Relaxed structures from a DFT study of interstitial Pt at the perfect 60° dislocation in Si (Fd-3m)

They can include metastable forms and reference structures, such as a clean host or a free molecule. Learned potentials proposed many of the starting structures, and made any amorphous part.

The defect in the dipole's cell (PtSi576, charge -2), relaxed in r2SCAN:
577
Lattice="18.2425 -18.9558 -1.0481 21.6862 18.9558 0.6063 0 0 15.3992" pbc="T T T"
Si 23.807 -0.399 -0.198
Si 25.926 0.493 -0.244
Si 17.615 -2.764 -0.067
Si 19.852 -16.202 0.007
Si 22.124 -15.399 0.019
Si 20.046 -6.721 0.047
Si 22.256 -5.923 0.044
Si 15.467 -3.601 0.003
Si 22.081 -3.558 -0.047
Si 24.284 -2.741 -0.027
Si 15.545 -15.418 0.067
Si 15.669 -13.074 0.134
Si 22.283 -13.037 0.068
Si 24.548 -12.28 0.108
Si 17.87 -12.245 0.087
Si 17.9 -9.889 0.104
Si 24.579 -9.896 0.104
Si 20.108 -9.083 0.078
Si 13.496 -6.839 0.143
Si 26.788 -6.709 0.108
Si 15.636 -5.954 0.083
Si 28.658 -3.474 0.053
Si 11.288 -3.181 0.14
Si 13.544 -9.158 0.173
Si 26.825 -9.114 0.163
Si 29.016 -5.847 0.156
Si 11.343 -9.889 0.341
Si 10.883 -0.933 0.326
Si 9.12 -6.142 0.48
Si 31.878 -2.519 0.464
Si 38.826 -0.432 0.51
Si 32.383 -0.228 0.466
Si 34.623 0.455 0.524
Si 6.904 -6.78 0.603
Si 9.132 -3.855 0.587
Si 35.018 2.771 0.734
Si 4.974 -2.737 0.754
Si 30.809 3.831 0.895
Si 33.037 6.76 0.879
Si 5.428 -0.403 0.966
Si 7.701 0.317 1.033
Si 1.159 0.418 0.971
Si 30.819 6.119 0.999
Si 29.065 0.876 1.147
Si 8.405 2.623 1.13
Si 28.596 9.868 1.139
Si 28.656 3.132 1.331
Si 10.841 3.291 1.337
Si 10.845 5.743 1.292
Si 26.444 6.815 1.332
Si 13.087 9.057 1.309
Si 26.397 9.135 1.305
Si 24.29 13.073 1.347
Si 17.676 5.908 1.429
Si 24.297 5.943 1.391
Si 13.094 6.633 1.355
Si 19.887 6.707 1.427
Si 19.833 9.069 1.399
Si 15.341 9.855 1.371
Si 22.043 9.879 1.374
Si 15.394 12.246 1.371
Si 22.086 12.237 1.394
Si 17.664 13.015 1.413
Si 24.444 15.425 1.416
Si 15.62 2.722 1.49
Si 22.309 2.751 1.535
Si 17.828 3.544 1.509
Si 24.458 3.592 1.466
Si 17.864 15.379 1.459
Si 20.133 16.187 1.469
Si 13.969 -0.46 1.669
Si 20.53 -0.412 1.719
Si 27.111 -0.227 1.693
Si 16.107 0.385 1.657
Si 22.706 0.408 1.723
Si 18.796 -15.397 1.948
Si 18.743 -3.569 1.875
Si 14.366 -2.811 1.922
Si 20.924 -2.76 1.863
Pt 29.955 -2.716 1.857
Si 27.535 -2.542 1.886
Si 16.57 -16.24 1.974
Si 18.952 -13.039 2.002
Si 21.184 -12.236 1.996
Si 21.221 -9.872 2.005
Si 16.801 -9.101 2.035
Si 23.454 -9.087 2.021
Si 16.734 -6.748 2.009
Si 23.407 -6.71 1.986
Si 18.917 -5.929 1.964
Si 25.641 -5.911 2.026
Si 12.354 -3.911 2.044
Si 25.419 -3.536 1.975
Si 14.595 -12.269 2.068
Si 14.618 -9.931 2.095
Si 27.978 -9.924 2.107
Si 30.226 -6.61 2.12
Si 12.43 -6.193 2.12
Si 32.535 -5.882 2.242
Si 10.238 -9.167 2.304
Si 32.855 -3.513 2.341
Si 31.202 0.7 2.27
Si 10.223 -6.865 2.365
Si 35.133 -2.763 2.391
Si 35.575 -0.423 2.45
Si 8.112 -2.947 2.547
Si 37.824 0.382 2.465
Si 5.855 -5.956 2.551
Si 5.923 -3.627 2.647
Si 33.984 3.608 2.676
Si 10.837 -0.9 2.771
Si 31.773 2.932 2.763
Si 34.073 5.939 2.776
Si 2.199 -0.395 2.899
Si 4.476 0.417 2.936
Si 8.559 -0.663 2.954
Si 4.97 2.748 2.993
Si 29.724 6.825 2.974
Si 29.698 9.129 3.035
Si 7.308 3.472 3.058
Si 7.429 5.859 3.09
Si 27.558 6.041 3.237
Si 9.714 6.6 3.194
Si 11.965 9.909 3.212
Si 25.306 9.938 3.224
Si 12.147 2.623 3.318
Si 14.285 5.872 3.301
Si 16.519 6.686 3.341
Si 23.191 6.732 3.315
Si 16.479 9.064 3.307
Si 23.133 9.085 3.293
Si 18.716 9.853 3.324
Si 18.769 12.22 3.336
Si 25.334 12.266 3.258
Si 21.005 13.028 3.331
Si 25.557 2.812 3.411
Si 14.393 3.49 3.379
Si 21.175 3.558 3.441
Si 27.658 3.714 3.359
Si 21.007 5.916 3.359
Si 21.191 15.385 3.392
Si 23.424 16.227 3.372
Si 12.682 0.302 3.497
Si 18.991 2.748 3.456
Si 17.215 -0.425 3.625
Si 19.378 0.401 3.617
Si 23.912 -0.388 3.673
Si 26.073 0.505 3.664
Si 15.478 -3.604 3.848
Si 22.06 -3.556 3.827
Si 17.623 -2.768 3.791
Si 19.859 -16.196 3.863
Si 15.508 -15.434 3.903
Si 22.128 -15.385 3.872
Si 22.29 -13.024 3.919
Si 17.861 -12.253 3.935
Si 20.104 -9.085 3.928
Si 20.043 -6.722 3.895
Si 15.636 -5.959 3.939
Si 22.252 -5.922 3.896
Si 11.21 -3.001 3.853
Si 24.258 -2.742 3.861
Si 15.654 -13.082 3.973
Si 24.556 -12.263 3.957
Si 17.895 -9.894 3.954
Si 24.597 -9.875 3.954
Si 26.85 -9.085 4.014
Si 13.509 -6.877 4.047
Si 26.839 -6.667 3.973
Si 29.1 -5.816 4.046
Si 29.137 -3.397 3.994
Si 13.548 -9.187 4.053
Si 11.341 -9.908 4.197
Si 31.606 -2.629 4.17
Si 32.127 -0.294 4.206
Si 9.129 -6.096 4.318
Si 34.461 0.415 4.331
Si 6.913 -6.753 4.444
Si 9.123 -3.796 4.411
Si 38.847 -0.437 4.378
Si 5 -2.738 4.622
Si 34.967 2.736 4.564
Si 33.029 6.739 4.738
Si 1.154 0.427 4.823
Si 30.823 3.785 4.768
Si 5.53 -0.415 4.859
Si 30.813 6.083 4.862
Si 7.872 0.295 4.971
Si 8.437 2.629 4.991
Si 28.599 9.892 4.983
Si 10.85 5.746 5.147
Si 26.431 6.855 5.127
Si 26.393 9.167 5.125
Si 10.855 3.297 5.196
Si 24.298 5.949 5.237
Si 13.097 6.634 5.205
Si 13.089 9.056 5.159
Si 15.343 9.849 5.226
Si 22.043 9.879 5.227
Si 15.395 12.237 5.223
Si 22.088 12.238 5.249
Si 24.297 13.068 5.211
Si 15.609 2.723 5.338
Si 28.735 2.984 5.316
Si 24.448 3.597 5.324
Si 17.672 5.905 5.281
Si 19.885 6.704 5.282
Si 19.832 9.068 5.252
Si 17.667 13.006 5.267
Si 24.46 15.424 5.284
Si 20.159 16.182 5.347
Si 22.302 2.756 5.38
Si 17.824 3.538 5.361
Si 17.911 15.364 5.356
Si 13.835 -0.505 5.493
Si 16.002 0.374 5.492
Si 22.706 0.412 5.542
Si 20.542 -0.411 5.552
Si 27.261 -0.305 5.642
Si 18.736 -3.574 5.736
Si 20.911 -2.76 5.726
Si 16.546 -16.241 5.814
Si 18.782 -15.4 5.795
Si 21.183 -12.235 5.846
Si 23.416 -6.701 5.831
Si 18.922 -5.931 5.816
Si 12.281 -3.742 5.806
Si 25.544 -3.505 5.776
Si 14.367 -2.814 5.759
Si 27.799 -2.624 5.802
Si 18.948 -13.041 5.852
Si 14.611 -12.284 5.923
Si 21.226 -9.869 5.854
Si 16.804 -9.1 5.886
Si 23.462 -9.08 5.869
Si 16.741 -6.746 5.86
Si 12.381 -6.067 5.936
Si 25.651 -5.888 5.869
Si 14.634 -9.958 5.955
Si 27.98 -9.922 5.959
Si 30.24 -6.646 5.992
Si 10.241 -9.147 6.145
Si 32.521 -5.885 6.089
Si 32.669 -3.498 6.135
Si 10.214 -6.844 6.204
Si 35.009 -2.763 6.198
Si 31.4 0.648 6.218
Si 35.502 -0.429 6.253
Si 37.78 0.381 6.291
Si 5.872 -5.952 6.408
Si 8.173 -2.947 6.421
Si 29.116 0.88 6.388
Si 5.967 -3.62 6.513
Si 34.028 3.613 6.536
Si 31.837 2.932 6.631
Si 34.089 5.941 6.63
Si 2.184 -0.39 6.734
Si 4.439 0.431 6.749
Si 4.973 2.755 6.837
Si 29.716 6.848 6.815
Si 8.761 -0.722 6.912
Si 7.309 3.488 6.899
Si 7.43 5.871 6.936
Si 29.701 9.149 6.876
Si 9.714 6.605 7.044
Si 27.587 3.888 7.128
Si 27.51 6.171 7.055
Si 23.138 9.087 7.145
Si 11.97 9.888 7.073
Si 25.324 9.912 7.085
Si 25.352 12.251 7.115
Si 12.149 2.591 7.177
Si 25.57 2.796 7.241
Si 14.389 3.48 7.232
Si 14.281 5.865 7.154
Si 21.015 5.915 7.211
Si 16.514 6.68 7.194
Si 23.199 6.735 7.167
Si 16.477 9.057 7.16
Si 18.713 9.848 7.177
Si 18.765 12.213 7.191
Si 21 13.023 7.184
Si 23.421 16.232 7.224
Si 18.994 2.748 7.307
Si 21.179 3.555 7.295
Si 21.202 15.379 7.258
Si 17.212 -0.42 7.44
Si 12.744 0.276 7.422
Si 19.389 0.401 7.447
Si 23.828 -0.4 7.503
Si 25.97 0.442 7.48
Si 17.605 -2.763 7.637
Si 19.854 -16.199 7.709
Si 22.128 -15.391 7.72
Si 20.047 -6.722 7.746
Si 22.258 -5.923 7.742
Si 15.459 -3.601 7.705
Si 22.103 -3.558 7.655
Si 24.317 -2.738 7.669
Si 15.516 -15.441 7.766
Si 15.658 -13.09 7.834
Si 22.292 -13.027 7.769
Si 17.861 -12.252 7.786
Si 24.559 -12.262 7.808
Si 17.897 -9.894 7.803
Si 24.602 -9.871 7.804
Si 20.107 -9.084 7.778
Si 13.494 -6.839 7.842
Si 26.846 -6.648 7.814
Si 15.634 -5.954 7.783
Si 29.101 -3.304 7.797
Si 11.288 -3.182 7.839
Si 13.543 -9.157 7.873
Si 26.855 -9.073 7.862
Si 29.097 -5.76 7.872
Si 11.343 -9.887 8.041
Si 31.549 -2.637 8.046
Si 10.883 -0.933 8.026
Si 32.258 -0.331 8.143
Si 9.12 -6.141 8.18
Si 38.821 -0.434 8.215
Si 34.535 0.388 8.217
Si 6.904 -6.78 8.303
Si 9.132 -3.855 8.286
Si 34.982 2.723 8.428
Si 4.981 -2.737 8.458
Si 30.814 3.837 8.591
Si 33.038 6.762 8.578
Si 5.432 -0.403 8.668
Si 7.703 0.317 8.734
Si 1.156 0.42 8.674
Si 30.821 6.123 8.698
Si 29.065 0.909 8.838
Si 8.407 2.623 8.831
Si 28.596 9.868 8.84
Si 28.656 3.157 9.031
Si 10.841 3.29 9.038
Si 10.845 5.742 8.993
Si 26.445 6.815 9.034
Si 13.09 9.047 9.016
Si 26.397 9.135 9.006
Si 24.291 13.071 9.05
Si 17.675 5.909 9.131
Si 24.3 5.937 9.088
Si 13.095 6.626 9.059
Si 19.886 6.706 9.129
Si 19.832 9.068 9.102
Si 15.34 9.855 9.074
Si 22.042 9.879 9.075
Si 15.389 12.247 9.075
Si 22.085 12.236 9.098
Si 17.658 13.013 9.115
Si 24.453 15.422 9.125
Si 15.619 2.722 9.19
Si 22.314 2.748 9.233
Si 17.826 3.545 9.21
Si 24.466 3.584 9.161
Si 17.837 15.377 9.175
Si 20.115 16.186 9.181
Si 13.967 -0.46 9.369
Si 20.536 -0.412 9.416
Si 27.193 -0.291 9.429
Si 16.105 0.386 9.356
Si 22.716 0.405 9.42
Si 18.787 -15.397 9.644
Si 18.743 -3.57 9.57
Si 25.542 -3.496 9.628
Si 14.361 -2.811 9.624
Si 20.926 -2.761 9.553
Si 16.558 -16.247 9.669
Si 18.951 -13.039 9.7
Si 21.185 -12.232 9.694
Si 21.228 -9.867 9.702
Si 16.799 -9.102 9.733
Si 23.463 -9.075 9.717
Si 16.733 -6.749 9.707
Si 23.42 -6.697 9.678
Si 18.915 -5.93 9.661
Si 25.654 -5.881 9.713
Si 12.35 -3.911 9.745
Si 27.788 -2.609 9.657
Si 14.593 -12.271 9.766
Si 14.616 -9.934 9.793
Si 27.978 -9.921 9.806
Si 30.227 -6.622 9.826
Si 12.429 -6.194 9.82
Si 32.513 -5.884 9.945
Si 10.238 -9.166 10.004
Si 32.642 -3.5 9.989
Si 31.191 0.703 9.964
Si 10.223 -6.865 10.065
Si 34.988 -2.768 10.055
Si 35.531 -0.444 10.138
Si 8.117 -2.947 10.248
Si 37.792 0.375 10.156
Si 5.856 -5.957 10.252
Si 5.929 -3.629 10.349
Si 33.983 3.602 10.37
Si 10.838 -0.901 10.472
Si 31.774 2.929 10.457
Si 34.071 5.934 10.473
Si 2.2 -0.395 10.597
Si 4.476 0.419 10.635
Si 8.561 -0.664 10.654
Si 4.972 2.75 10.691
Si 29.725 6.824 10.674
Si 29.698 9.128 10.735
Si 7.308 3.474 10.757
Si 7.431 5.862 10.789
Si 27.559 6.041 10.94
Si 9.713 6.602 10.893
Si 11.962 9.901 10.915
Si 25.308 9.936 10.925
Si 12.148 2.622 11.018
Si 14.286 5.868 11.003
Si 16.517 6.688 11.044
Si 23.19 6.732 11.009
Si 16.476 9.068 11.011
Si 23.134 9.085 10.991
Si 18.714 9.855 11.026
Si 18.762 12.221 11.039
Si 25.336 12.264 10.959
Si 20.999 13.027 11.032
Si 25.566 2.802 11.103
Si 14.394 3.488 11.08
Si 21.175 3.556 11.138
Si 27.664 3.713 11.068
Si 21.008 5.914 11.058
Si 21.183 15.385 11.093
Si 23.419 16.228 11.072
Si 12.683 0.302 11.197
Si 18.991 2.746 11.154
Si 17.215 -0.426 11.322
Si 19.378 0.399 11.311
Si 23.923 -0.388 11.368
Si 26.094 0.492 11.357
Si 15.478 -3.606 11.546
Si 22.085 -3.556 11.497
Si 17.623 -2.769 11.486
Si 24.293 -2.741 11.51
Si 19.855 -16.196 11.556
Si 15.5 -15.44 11.6
Si 22.125 -15.384 11.567
Si 22.29 -13.023 11.616
Si 17.859 -12.255 11.632
Si 20.104 -9.085 11.624
Si 20.043 -6.722 11.59
Si 15.636 -5.96 11.638
Si 22.253 -5.922 11.586
Si 29.081 -3.309 11.637
Si 11.211 -3.001 11.556
Si 15.651 -13.086 11.67
Si 24.556 -12.259 11.654
Si 17.895 -9.895 11.651
Si 24.598 -9.87 11.651
Si 26.851 -9.074 11.71
Si 13.508 -6.878 11.746
Si 26.836 -6.651 11.66
Si 29.084 -5.762 11.717
Si 13.547 -9.189 11.751
Si 11.34 -9.911 11.895
Si 31.507 -2.637 11.898
Si 32.09 -0.307 11.909
Si 9.13 -6.096 12.018
Si 34.437 0.401 12.026
Si 6.914 -6.754 12.145
Si 9.125 -3.796 12.113
Si 38.834 -0.441 12.063
Si 5.001 -2.738 12.319
Si 34.957 2.726 12.261
Si 33.028 6.735 12.435
Si 1.145 0.426 12.513
Si 30.823 3.775 12.468
Si 5.531 -0.415 12.556
Si 30.812 6.076 12.561
Si 7.872 0.295 12.67
Si 8.437 2.629 12.69
Si 28.6 9.892 12.683
Si 10.85 5.746 12.845
Si 26.433 6.853 12.829
Si 26.394 9.165 12.827
Si 10.855 3.297 12.895
Si 24.296 5.954 12.929
Si 13.097 6.631 12.905
Si 13.086 9.054 12.859
Si 15.336 9.86 12.927
Si 22.044 9.877 12.925
Si 22.088 12.237 12.946
Si 15.378 12.253 12.933
Si 24.296 13.068 12.909
Si 15.61 2.721 13.038
Si 28.739 2.964 13.023
Si 24.443 3.604 13.005
Si 17.673 5.904 12.98
Si 19.886 6.703 12.98
Si 19.833 9.067 12.95
Si 17.652 13.012 12.967
Si 17.837 15.374 13.02
Si 24.462 15.423 12.979
Si 20.111 16.183 13.025
Si 22.301 2.754 13.075
Si 17.825 3.537 13.059
Si 13.837 -0.506 13.192
Si 20.541 -0.413 13.245
Si 16.004 0.373 13.191
Si 22.704 0.409 13.234
Si 18.746 -3.574 13.425
Si 20.925 -2.761 13.405
Si 27.709 -2.63 13.447
Si 27.241 -0.296 13.356
Si 16.547 -16.24 13.509
Si 18.782 -15.401 13.49
Si 18.946 -13.042 13.548
Si 21.18 -12.238 13.544
Si 23.402 -6.708 13.526
Si 18.925 -5.931 13.513
Si 12.283 -3.743 13.507
Si 25.487 -3.515 13.462
Si 14.369 -2.815 13.459
Si 14.612 -12.284 13.622
Si 21.22 -9.872 13.551
Si 16.805 -9.1 13.584
Si 23.454 -9.087 13.567
Si 16.743 -6.746 13.559
Si 12.383 -6.068 13.636
Si 25.632 -5.899 13.559
Si 14.634 -9.958 13.653
Si 27.973 -9.923 13.655
Si 30.217 -6.627 13.67
Si 10.242 -9.149 13.844
Si 32.502 -5.869 13.805
Si 32.642 -3.477 13.84
Si 10.215 -6.845 13.904
Si 34.993 -2.757 13.898
Si 35.507 -0.424 13.946
Si 31.409 0.64 13.934
Si 37.785 0.38 13.981
Si 5.872 -5.952 14.107
Si 8.173 -2.947 14.121
Si 29.121 0.856 14.105
Si 5.967 -3.619 14.211
Si 34.03 3.612 14.236
Si 31.837 2.93 14.334
Si 34.089 5.941 14.328
Si 2.179 -0.391 14.424
Si 4.435 0.43 14.443
Si 4.97 2.754 14.532
Si 29.717 6.845 14.514
Si 8.761 -0.722 14.612
Si 7.307 3.486 14.596
Si 7.427 5.869 14.634
Si 29.702 9.146 14.575
Si 9.711 6.604 14.74
Si 27.591 3.88 14.83
Si 27.513 6.164 14.756
Si 23.139 9.086 14.843
Si 11.96 9.899 14.762
Si 25.324 9.913 14.784
Si 25.352 12.252 14.813
Si 12.15 2.591 14.876
Si 25.551 2.829 14.929
Si 14.39 3.48 14.932
Si 14.281 5.865 14.853
Si 21.015 5.914 14.909
Si 16.515 6.681 14.891
Si 23.199 6.734 14.864
Si 16.476 9.06 14.856
Si 18.712 9.851 14.874
Si 18.763 12.217 14.885
Si 20.999 13.024 14.878
Si 21.186 15.381 14.932
Si 23.41 16.232 14.909
Si 18.995 2.746 15.005
Si 21.18 3.555 14.992
Si 17.214 -0.421 15.139
Si 12.745 0.275 15.121
Si 19.39 0.399 15.144
